Computed values

1. ScRh2Pt (P4/mmm, no. 123): r2SCAN formation energy -0.83 eV per atom